r2SCAN predicts that monoclinic Sc2HfAu3 in P21/m has a net magnetic moment μ of 0.0 Bohr magnetons per atom.
a fit to the RPA's screening (on r²SCAN's bands) gives tetragonal Be7SiN6 in P-4m2 a screening wave vector of 1.49 Å⁻¹.
HSE06 predicts that rhombohedral CrMoF6 in R-3 (temperature: 300) has a fraction of the scattering of heat-carrying phonons arising from four-phonon (4ph) processes in an HSE06 Boltzmann transport calculation at 300 K of 11.5 % and a phonon mean-free-path at a normalised accumulated thermal conductivity of 0.5 at 300 K (Peierls–Boltzmann equation, HSE06) of 20.5 nm.
PBEsol gives Ni3ZnAlGe5 in Immm a volume per atom of 15 A^3/atom.
r²SCAN+U predicts that trigonal KCuIn2O4 in P-3m1 has an incompressibility of 114 GPa.
HSE06 gives orthorhombic BeGaNS in Pca21 a smallest vertical energy difference, up to 5 eV, between the electron band and the next band near the conduction band edge in HSE06 of 0.91 eV.
r²SCAN+U predicts that LuAlMoO6 in Pna21 has a theoretical density of 6.79 g/cc and a decomposition energy ΔE_d (compound minus competing phases) of 16 meV atom⁻¹.
r2SCAN predicts that cubic Sr6Sn2NH in Fm-3m has a volume per atom of 29 A^3/atom.
HSE06 predicts that CdZn3O4 in P-4m2 has a net magnetic moment μ of 0.0 Bohr magnetons per atom.
r2SCAN gives tetragonal AlHSe in P42/mmc a net magnetic moment μ of 0.0 Bohr magnetons per atom.
r2SCAN gives tetragonal titanium(III) oxyfluoride in P4/mmm (remark: the magnetic order is undecided) a maximum magnetic moment on an individual atom of 0.22 Bohr magnetons, a magnetization of 0.00 T, a magnitude of the spin polarisation P at the Fermi energy of 0.00 % and a lowest energy among non-FM spin configurations, referenced to FM of -2 meV per magnetic atom.
r2SCAN gives orthorhombic Ni8Pt in Immm a theoretical density of 10.95 g/cc, a decomposition energy ΔE_d (compound minus competing phases) of 30 meV atom⁻¹, a cohesive energy of the solid of 4.75 eV per atom and a density of states at the Fermi level of 1.22 per eV per atom.
Meep, on PBEsol with the gap of HSE06 gives ScMgRhSn in F-43m (gap: HSE06, wavelength: 365, period: 100, width: 30, height: 150) a wire-grid polarisation extinction ratio for 365 nm light of 55.0 dB and an optical transmission through the wire-grid polarizer (WGP) at 365 nm of 57 %.
Boltzmann equation in PET-MAD, on a structure that the potential relaxed and DFT didn't predicts that trigonal YSc2Ni3Sb3 in P3m1 (temperature: 300) has a wave-like tunneling fraction of κ_L at 300 K from the Boltzmann transport equation with a machine learning potential of 1.61 %, a fraction of the scattering of heat-carrying phonons arising from four-phonon (4ph) processes at 300 K in a Boltzmann transport calculation with a machine learning interatomic potential (MLIP) of 4.5 %, a Λ_50 at 300 K (phonon BTE, MLIP) of 39.1 nm, a κ_lat (a axis, 300 K, MLIP-BTE) of 7.81 W/mK, a phononic thermal conductivity κ_ph parallel to the crystallographic b axis at 300 K from the BTE with a machine learning potential (MLP) of 7.81 W/mK and a c-axis lattice thermal conductivity at 300 K from the Boltzmann transport equation with a machine-learned potential of 6.31 W/mK.
r2SCAN gives thiospinel nickel cobalt sulphide a net magnetic moment μ of 0.0 Bohr magnetons per atom.
r2SCAN predicts that FeCoP2 in P21/c has a ΔE_f of -0.5 eV per atom.
r²SCAN+rVV10 predicts that TiNbTe4 in P2/m has a calculated band gap E_g of 0.0 eV.
r2SCAN gives cubic Rh2Zr2O7 in Fd-3m a theoretical density of 6.91 g/cc, a decomposition energy ΔE_d (compound minus competing phases) of 79 meV atom⁻¹ and a cohesive energy of the solid of 6.20 eV per atom.
r²SCAN+rVV10 predicts that orthorhombic K3Cu5Se5 in Cmcm has a transparency bandwidth above the lowest plasmon energy of 1.63 eV, a spectral bandwidth of optical hyperbolicity of 1.23 eV, a CIELAB chroma C*_ab of 21, a L* of 30, an a* (+ red, − green) of 17 and a b* (yellowness/blueness) of -12.
r2SCAN predicts that trigonal Si2O(BO3)2 in P321 has a volume per atom of 13 A^3/atom.
r²SCAN+rVV10 predicts that rhombohedral AgBi5Te2 in R3m has an incompressibility of 36 GPa.
HSE06 predicts that CuSi4O8N2Cl in P21/m has a calculated band gap E_g of 3.2 eV.
r2SCAN predicts that pyrope garnet Mg3Al2Si3O12 has a pressure coefficient of the mean refractive index of -0.18 10⁻³ per GPa, a largest stress-optical coefficient of 1.71 per TPa, a maximum acousto-optic figure of merit M_2 for longitudinal waves of 0.09 10⁻¹⁵ s³/kg and a largest Brillouin scattering figure of merit n⁷p²/ρv of 1.3 10⁻⁹ m² s/kg.
r2SCAN predicts that monoclinic Cs2LaGaTe4 in C2/m has a ΔE_f of -1.2 eV per atom.